* ordered Cd0.25Mg0.75O in Pm, neutral oxygen vacancy (site 3 of 4), 32-atom supercell, referenced to the pure elements: LDA (remark: doubtful: it includes the strain energy of another functional's geometry) energy of formation 4.69 eV
* HfSn2S5Se in P3m1, neutral hafnium on the tin site (next to 6 S), 36-atom supercell, referenced to the pure elements: MACE-MPA-0+D3(BJ) (machine-learned potential) energy of formation -3.15 eV
* body-centered cubic lithium, neutral interstitial carbon atom, 54-atom supercell, referenced to the pure elements: PBE energy of formation 1.64 eV
* GeSi2C2Sn in P3m1, neutral carbon on the germanium site, 24-atom supercell, referenced to the pure elements: PBEsol energy of formation -0.11 eV
* Sc3InGa2N6 in Cm, neutral scandium vacancy (site 2 of 3), 24-atom supercell, referenced to the pure elements: MACE-MPA-0 (machine-learned potential) energy of formation 6.53 eV
* SnSi5C6 in P3m1, neutral silicon on the tin site, 48-atom supercell, referenced to the pure elements: PET-OMat-S (machine-learned potential) energy of formation -3.30 eV
* sulvanite-type copper tantalum selenide, neutral copper vacancy, 32-atom supercell, referenced to the pure elements: r2SCAN energy of formation 1.07 eV
* Ba2ScTaO6 in Pmm2, neutral interstitial hydrogen atom, 30-atom supercell, referenced to the pure elements: MACE-MPA-0 (machine-learned potential) energy of formation 0.27 eV
* Sb2SSeI2 in Pmn21, neutral antimony on the iodine site (site 2 of 2), 24-atom supercell, referenced to the pure elements: PBE+D3(BJ) energy of formation 2.36 eV
* KLaHf2O6 in I-42m, neutral O vacancy (4-fold site), 40-atom cell, from the pure elements: vdW-DF-C09 (remark: doubtful: it includes the strain energy of another functional's geometry) energy of formation 7.06 eV
* M'-yttrium tantalate in P2/c, neutral tantalum interstitial, 24-atom supercell, referenced to the pure elements: r2SCAN (remark: doubtful: it includes the strain energy of another functional's geometry) energy of formation 4.62 eV
* ordered Zr0.25Ti0.75Si2 in C222, neutral titanium vacancy (10-fold site), 36-atom supercell, referenced to the pure elements: PBEsol energy of formation 4.13 eV
* B1 zirconium carbide, neutral zirconium vacancy, in the zirconium-rich limit, using a cell of 54 atoms: r2SCAN energy of formation 9.75 eV
* YScAl2N4 in R-3m, neutral yttrium on the aluminum site, 32-atom supercell, referenced to the pure elements: MACE-MPA-0 (machine-learned potential) energy of formation 0.49 eV
* GeSi2N4 in I-42d, neutral silicon vacancy, 28-atom supercell, referenced to the pure elements: SevenNet-0 (machine-learned potential) energy of formation 10.53 eV
* Sc3AlN in Pm-3m, neutral aluminum on the nitrogen site, 40-atom supercell, referenced to the pure elements: rVV10 (remark: doubtful: it includes the strain energy of another functional's geometry) energy of formation 10.10 eV
* InGa2Al3N6 in P3m1, neutral indium on the aluminum site (site 2 of 3), 36-atom supercell, referenced to the pure elements: PET-OMat-S (machine-learned potential) energy of formation 3.08 eV
* BN in P-6m2, neutral N vacancy (site 2 of 2), 36-atom cell, N-rich: rev-vdW-DF2 energy of formation 8.05 eV
* 2H-MoS2 in P63/mmc, neutral S vacancy, under +0.75% of biaxial strain in the (0001) plane, 24-atom cell, Mo-rich: MACE-MPA-0+D3(BJ) (machine-learned potential) energy of formation 1.56 eV
* ordered Ga0.5Al0.5Sb in Pm, neutral aluminum vacancy (site 1 of 3), 24-atom supercell, referenced to the pure elements: WC (remark: doubtful: it includes the strain energy of another functional's geometry) energy of formation 2.01 eV
* Mg3GaAlO6 in R3m, neutral gallium vacancy, 44-atom supercell, referenced to the pure elements: PBE energy of formation 8.30 eV
* TiSnS4 in I-4, neutral tin vacancy, 30-atom supercell, referenced to the pure elements: r2SCAN energy of formation 3.09 eV
* AlBN2 in Pmc21, neutral nitrogen vacancy (next to 2 Al and 2 B), 64-atom supercell, referenced to the pure elements: r2SCAN+D3(BJ) energy of formation 5.00 eV
* CaMgGe2Si2 in R3m, neutral C interstitial, 24-atom cell, from the pure elements: LDA (remark: doubtful: it includes the strain energy of another functional's geometry) energy of formation 1.91 eV
* ScVB4 in Pmmm, neutral boron vacancy (site 1 of 2), 24-atom supercell, referenced to the pure elements: LDA (remark: doubtful: it includes the strain energy of another functional's geometry) energy of formation 3.58 eV
* tetragonal BaTiO3 in P4mm, neutral H interstitial, 40-atom cell, from the pure elements: r2SCAN (remark: doubtful: it includes the strain energy of another functional's geometry) energy of formation 3.63 eV
* ordered GaP0.5As0.5 in Cm, neutral phosphorus vacancy (site 1 of 2), 32-atom supercell, referenced to the pure elements: PBEsol+D3(BJ) (remark: doubtful: it includes the strain energy of another functional's geometry) energy of formation 3.38 eV
* Sr2CaF6 in P-3m1, neutral Cu interstitial, 36-atom cell, from the pure elements: PW91 (remark: doubtful: it includes the strain energy of another functional's geometry) energy of formation 5.63 eV
* HfZrO4 in I41/a, neutral O vacancy, 24-atom cell, from the pure elements: PBE energy of formation 5.89 eV
* W2MoSi6 in C222, neutral silicon vacancy (next to 3 Mo, 5 Si and 2 W), 36-atom supercell, referenced to the pure elements: MACE-MPA-0 (machine-learned potential) energy of formation 1.09 eV
* YPt2Si2 in P4/nmm, neutral platinum on the silicon site (5-fold site), 30-atom supercell, referenced to the pure elements: r2SCAN energy of formation 1.64 eV
* In2Al4NP5 in P1, neutral P-on-Al antisite (site 3 of 4), 24-atom cell, from the pure elements: PET-OMat-S (machine-learned potential) energy of formation 2.32 eV